Task: estimate the r2SCAN result for the (100) surface of Ti6Ga2O (Fm-3m) (ending in Ti2Ga2 over Ti4O, from the bulk band edges).
Answer: E_vac − E_CBM 3.71 eV

Task: estimate the r2SCAN result for the (101) ZnLa2BaS5 surface (I4/mcm) (half a plane of S termination above S and La, from the bulk band edges).
Answer: E_vac − E_CBM 3.99 eV